DFT results

When HfTi2SiC4 [P3m1, trigonal] (biaxial ε_∥ = -0.8%, (0001) plane) is calculated with r2SCAN (remark: without LO-TO splitting), the maximum zone-center phonon frequency (no LO-TO splitting) is 832 cm-1. When LiLuSi2O6 [R-3, rhombohedral] is calculated with PBEsol, the E_form is -2.86 eV atom⁻¹.